{"formula": "strontium samarium oxide (SrSm2O4)", "sg": "Fd-3m", "case": "(1 1 1) face", "xc": "r2SCAN", "E_surf [J m⁻²]": 1.3}